Calculations on the aqueous Hf–O cleavage intermediate of HfF3-OHf(OH)3 (cluster model for HfO2) with HCl as the attacking reagent (3 further explicit waters, etchant at 1 mol/L, its parts already together, a path on which the metal first binds the new group; at this point: with the bond whole and a new group other than water on the metal) with ωB97M-V/SMD//B3LYP-D4 yield a Wiberg bond order between the central Hf and the leaving O of 0.52, an intrinsic atomic orbital partial charge on the central hafnium atom of 1.75 e, a leaving O atom charge (IAO) of -0.80 e and a Wiberg index of the Hf–Cl bond just formed of 0.74.
Calculations on the third intermediate in the aqueous cleavage of the Hf-O bond of HfF3-OHf(OH)3 (a cluster model of HfO2) by H2O2 (keeping its O-O bond) (3 further explicit waters, etchant at 1 mol/L, a path on which the metal first binds the new group; at this point: with the bond whole and a new group other than water on the metal) with ωB97M-V/SMD//B3LYP-D4 yield a Wiberg bond order between the central Hf and the leaving O of 0.41, an intrinsic atomic orbital partial charge on the central hafnium atom of 1.78 e and a leaving O atom charge (IAO) of -0.79 e.
Calculations on the transition state of the aqueous hydrolytic cleavage of Hf-O in Hf(OH)3-OHf(OH)3 (HfO2 model cluster) (no further explicit waters, etchant at 1 mol/L, hydrolysis; at this point: Hf-O breaks) with ωB97M-V/SMD//B3LYP-D4 yield a Wiberg bond order between the central Hf and the leaving O of 0.05, an intrinsic atomic orbital partial charge on the central hafnium atom of 1.84 e and a leaving O atom charge (IAO) of -0.84 e.